{"formula": "argutite (germanium dioxide)", "case": "Cr_Ge defect, charge 0, spin 1, about D2h symmetry, nucleus: Ge with 6 O at 1.87 to 1.91 Å, 3.43 Å from the atom with the most spin, mean of 4 alike", "xc": "r²SCAN on HSE06 geometries", "quadrupole coupling eQVzz/h of ⁷³Ge [MHz]": 16.3, "net spin on the atom (in its Voronoi cell) [electrons]": 0.003}